With DFT-r2SCAN, we obtain for Y4Co4InGa (C2/m) an electronic DOS in a window of about ±0.4 eV centered on the Fermi energy of 0.786 states/eV per atom, a spin polarization ratio near the Fermi energy of -30.82 %, a highest Γ-point phonon frequency of the simulation cell of 230.8 cm⁻¹, a largest atomic spin magnetic moment of 1.375 Bohr magnetons and an enthalpy of mixing ΔH_mix from the Immm end members Y2Co2Ga and Y2Co2In of -9.428 meV/atom.
With DFT-HSE06, we obtain for TiNb2Al9 (Fmmm) an electronic DOS in a window of about ±0.4 eV centered on the Fermi energy of 0.226 states/eV per atom.
Calculations on ScBN2 (P2/m) with DFT-PBEsol yield an electronic DOS in a window of about ±0.4 eV centered on the Fermi energy of 0.119 states/eV per atom.
Calculations on TaFeNiAl (I-4m2) with DFT-PBEsol yield an electronic DOS in a window of about ±0.4 eV centered on the Fermi energy of 0.822 states/eV per atom, a spin polarization ratio near the Fermi energy of -0.33 % and a largest atomic spin magnetic moment of 0.689 Bohr magnetons.
With DFT-HSE06, we obtain for Co3Ni (P-6m2) (remark: doubtful: the cells may be in different spin or electronic states, so their differences needn't come from the stated change) an electronic DOS in a window of about ±0.4 eV centered on the Fermi energy of 0.449 states/eV per atom, a spin polarization ratio near the Fermi energy of -54.49 % and a largest atomic spin magnetic moment of 2.086 Bohr magnetons.
With HISS, we obtain for Al2PN (P4/mmm) an electronic DOS in a window of about ±0.4 eV centered on the Fermi energy of 0.077 states/eV per atom and a highest Γ-point phonon frequency of the simulation cell of 577.4 cm⁻¹.
With SCAN, we obtain for L12 VPd3 an electronic DOS in a window of about ±0.4 eV centered on the Fermi energy of 1.085 states/eV per atom, a spin polarization ratio near the Fermi energy of 69.22 % and a largest atomic spin magnetic moment of 1.675 Bohr magnetons.
With WC, we obtain for Ag6TeSe6 (R-3m) an electronic DOS in a window of about ±0.4 eV centered on the Fermi energy of 0.451 states/eV per atom.
With HISS+SOC, we obtain for CuPb2As3 (Cc) (-1.5% biaxial strain in the (010) plane) an electronic DOS in a window of about ±0.4 eV centered on the Fermi energy of 0.091 states/eV per atom.
With HSEsol, we obtain for Pt5Se6Te4 (P3m1) (+2.25% uniaxial deformation along [11-20]) an electronic DOS in a window of about ±0.4 eV centered on the Fermi energy of 0.255 states/eV per atom.
Calculations on VTaNbC3 (P-3m1) with MS-B86bl yield an electronic DOS in a window of about ±0.4 eV centered on the Fermi energy of 0.407 states/eV per atom.
Calculations on VB4 (C2/m) with AM05 yield an electronic DOS in a window of about ±0.4 eV centered on the Fermi energy of 0.319 states/eV per atom.
Calculations on La4Sn3Ge (Cm) with LAK yield an electronic DOS in a window of about ±0.4 eV centered on the Fermi energy of 0.673 states/eV per atom.
Calculations on LiMg3La2Pd4 (C222) with r²SCAN+SOC yield an electronic DOS in a window of about ±0.4 eV centered on the Fermi energy of 0.468 states/eV per atom and an enthalpy of mixing ΔH_mix from the I4/mmm end members Mg2LaPd2 and Li2LaPd2 of -3.704 meV/atom.
Calculations on V2Mo2SSe7 (P3m1) with DFT-PBEsol yield an electronic DOS in a window of about ±0.4 eV centered on the Fermi energy of 0.277 states/eV per atom, a spin polarization ratio near the Fermi energy of -12.78 % and a largest atomic spin magnetic moment of 1.080 Bohr magnetons.
With AM05, we obtain for Zr8Fe3Ni (P422) an electronic DOS in a window of about ±0.4 eV centered on the Fermi energy of 1.125 states/eV per atom.
With r²SCAN+rVV10, we obtain for VPd (P4/nmm) an electronic DOS in a window of about ±0.4 eV centered on the Fermi energy of 0.939 states/eV per atom.
Calculations on Ru4Al3Ga (Im-3m) with DFT (LDA) yield an electronic DOS in a window of about ±0.4 eV centered on the Fermi energy of 0.756 states/eV per atom, a Hill-averaged shear modulus GH of 116.0 GPa, an E_Hill of 299.0 GPa, a highest Γ-point phonon frequency of the simulation cell of 363.2 cm⁻¹, an enthalpy of mixing ΔH_mix from the Pm-3m end members RuAl and RuGa of -3.755 meV/atom and a Poisson's ratio νH in the Hill approximation of 0.289.
Calculations on CrNbHfN3 (Imm2) with DFT-PBEsol yield an electronic DOS in a window of about ±0.4 eV centered on the Fermi energy of 0.465 states/eV per atom, a spin polarization ratio near the Fermi energy of 9.14 %, a highest Γ-point phonon frequency of the simulation cell of 652.8 cm⁻¹ and a largest atomic spin magnetic moment of 2.007 Bohr magnetons.
Calculations on Ti3NbPd8 (C2/m) with DFT-PBEsol yield an electronic DOS in a window of about ±0.4 eV centered on the Fermi energy of 0.644 states/eV per atom.
With DFT-r2SCAN, we obtain for PdPt5Ge3 (Amm2) an electronic DOS in a window of about ±0.4 eV centered on the Fermi energy of 0.224 states/eV per atom and a highest Γ-point phonon frequency of the simulation cell of 252.5 cm⁻¹.
With GAM, we obtain for Mg3Ni4Pd2Sb3 (Imm2) an electronic DOS in a window of about ±0.4 eV centered on the Fermi energy of 0.435 states/eV per atom and an enthalpy of mixing ΔH_mix from the Fm-3m end members MgPd2Sb and MgNi2Sb of 30.96 meV/atom.
Calculations on TiMoCN (P31m) with DFT (LDA) yield an electronic DOS in a window of about ±0.4 eV centered on the Fermi energy of 0.464 states/eV per atom.
Calculations on Hf4GaGe (I422) with DFT-r2SCAN yield an electronic DOS in a window of about ±0.4 eV centered on the Fermi energy of 0.681 states/eV per atom and a highest Γ-point phonon frequency of the simulation cell of 234.7 cm⁻¹.